Calculated properties

[GGA-PBEsol] Sc5AgSe4S4 [Imm2, #44]: energy of mixing from Sc5AgS8 and Sc5AgSe8 in the F-43m structure = 2.007 meV/atom